When an In atom (bonded to 6 O; 2.96 Å from the defect) at interstitial H (charge +1; as a hydroxyl; nearest metals Zn at 2.4 Å, In at 2.6 Å, In at 2.8 Å, In at 2.9 Å and In at 3.0 Å) in amorphous In-Zn oxide (In:Zn = 2:1) is calculated with LAK on r2SCAN geometries (remark: such values missed their lab check, which had only other elements; a learned potential made the glass; the structure isn't a minimum in HSE06), the ¹¹⁵In quadrupolar coupling constant C_Q is -215 MHz.